Simulation summary

crystal & space group & case & method & remark & result \\
\hline
m-HfO$_2$ & - & Sc atom occupying a Hf lattice site adjacent to an Al atom occupying a Hf lattice site, charge -1, spin 1/2, about C1 symmetry, nucleus: Al with 6 O at 1.84 to 2.18 Å, part of the defect, 1.87 Å from the atom with the most spin & HSE06 & this charge is never the stable one; the isotropic part lacks core polarization & aluminum-27 A-tensor principal value closest to zero -14.0 MHz; principal ²⁷Al hyperfine coupling of second-largest magnitude -16.5 MHz; aluminum-27 A-tensor principal value with the largest magnitude -17.1 MHz \\
perovskite superlattice with BaTiO$_3$ and BaZrO$_3$ layered parallel to the (111) plane & - & 1 and 1 cation planes in turn, stress-free, space group Fm-3m & r²SCAN+rVV10 & not checked against measurements & ⟨Ba–X⟩ bond length 2.889 Å; minimum Ba bond distance d$_{min}$ 2.889 Å; effective coordination number (ECN) of barium 12.0; maximum atomic displacement of Ba relative to its ideal position 0.00 Å; ⟨Zr–X⟩ bond length 2.103 Å; minimum Zr bond distance d$_{min}$ 2.103 Å \\
TaC & Fm$\bar{3}$m, no. 225 & Y atom occupying a Ta lattice site & r2SCAN & - & QTAIM atomic charge q(Y) 1.73 e; Y site moment, m(Y) 0 μB; closest Y-C contact 2.33 Å \\
in-plane H diffusion at the Ir(111)/TiN(111) coincidence interface (Ti-terminated TiN) & - & matched at 16:13 surface cells, rotated by 13.9°, TiN strained by 0.8% and 0.8% & PBEsol & the same calculation in r2SCAN missed its lab check; an idealized interface & interstitial H migration energy along [$\bar{1}$01] 0.50 eV; interstitial H migration energy along [1$\bar{2}$1] 0.50 eV \\